First-principles data

Crystal	System	Theory	Remark	Result
pristine Pt(111)	ordered monolayer of the sulfonic acid C10H5F17O3S (R-SO3H → RSO3* + ½ H2, R = 1H,1H,2H,2H-perfluorodecyl), 3.75 × 10¹⁴ molecules/cm², 1 per cell	BEEF-vdW on rev-vdW-DF2 geometries	not checked against measurements; includes a rearrangement of the surface	grafting energy per molecule from the vapour onto the ungrafted surface (favourable when negative) -0.80 eV
hydroxylated wurtzite ZnO(0001), with 5.6 bridging OH per nm²	ordered monolayer of the aminosilane C12H29NSi (O-H* + R-SiMe2(NMe2) → O-SiMe2R* + HNMe2, R = octyl), 2.77 × 10¹⁴ molecules/cm², 1 per cell	BEEF-vdW on rev-vdW-DF2 geometries	not checked against measurements; the polar slab has an unscreened field	grafting energy per molecule from the vapour onto the ungrafted surface (favourable when negative) -1.07 eV
pristine Ti(0001)	ordered monolayer of the phosphonic acid C8H19O3P (R-PO(OH)2 → RPO3H* + ½ H2, R = octyl), 4.49 × 10¹⁴ molecules/cm², 1 per cell	r2SCAN+rVV10 on rev-vdW-DF2 geometries	not checked against measurements; r2SCAN+rVV10's magnetism here may be an artefact; without spin, though the layer may be magnetic	grafting energy per molecule from the vapour onto the ungrafted surface (favourable when negative) -4.80 eV
pristine Ta(110)	ordered monolayer of the alkyne C10H18 (R-C≡CH → RCC* + ½ H2, R = octyl), 3.72 × 10¹⁴ molecules/cm², 2 per cell	BEEF-vdW on rev-vdW-DF2 geometries	not checked against measurements	grafting energy per molecule from the vapour onto the ungrafted surface (favourable when negative) -4.09 eV; Φ_bare 5.01 eV
bare Al(111)	ordered monolayer of the thiol C7H8S (R-SH → RS* + ½ H2, R = benzyl), 4.84 molecules per nm², 2 per cell	optB88-vdW on rev-vdW-DF2 geometries	not checked against measurements; a thicker slab binds a little more weakly	grafting energy per molecule from the vapour onto the ungrafted surface (favourable when negative) -1.73 eV
pristine m-WO3(001)	ordered monolayer of the thiol C11H25NS (R-SH → RS* + H*, R = 11-aminoundecyl, H* on a surface anion), 3.69 × 10¹⁴ molecules/cm², 2 per cell	BEEF-vdW on rev-vdW-DF2 geometries	not checked against measurements; protons moved, so the layer isn't quite the equation's product	grafting energy per molecule from the vapour onto the ungrafted surface (favourable when negative) -1.31 eV
clean TiN(100)	ordered monolayer of the phosphonic acid C11H23O3P (R-PO(OH)2 → RPO3H* + ½ H2, R = undec-10-enyl), 3.2 × 10¹⁴ molecules/cm², 2 per cell	r2SCAN+rVV10 on rev-vdW-DF2 geometries	not checked against measurements	grafting energy per molecule from the vapour onto the ungrafted surface (favourable when negative) -4.13 eV; Φ_bare 2.79 eV
pristine anatase TiO2(101)	ordered monolayer of the phosphonic acid C7H9O3P (R-PO(OH)2 → RPO3H* + H*, R = benzyl, H* on a surface anion), 5.17 × 10¹⁴ molecules/cm², 2 per cell	rev-vdW-DF2	not checked against measurements; protons moved, so the layer isn't quite the equation's product	grafting energy per molecule from the vapour onto the ungrafted surface (favourable when negative) -1.94 eV; ΔE_rxn per unit area (vs uncoated surface + gas, negative if exothermic) -10.0 eV/nm²